Simulation summary

Formula	System	Method	Remark	Result
gaseous SiCl(NH2)3	name: triaminochlorosilane	G0W0@ωB97X-D3(BJ)//ωB97X-D3(BJ)	not checked against measurements	binding energy of occupied level 12 counted down from the HOMO, degenerate levels counted once 24.7 eV; binding energy of occupied level 13 counted down from the HOMO, degenerate levels counted once 26.6 eV; binding energy of occupied level 14 counted down from the HOMO, degenerate levels counted once 27.5 eV
gaseous BMe2(OMe)	name: methoxydimethylborane	G0W0@ωB97X-D3(BJ)//ωB97X-D3(BJ)	not checked against measurements	binding energy of occupied level 12 counted down from the HOMO, degenerate levels counted once 22.0 eV; binding energy of occupied level 13 counted down from the HOMO, degenerate levels counted once 22.7 eV; binding energy of occupied level 14 counted down from the HOMO, degenerate levels counted once 23.1 eV; binding energy of occupied level 15 counted down from the HOMO, degenerate levels counted once 31.7 eV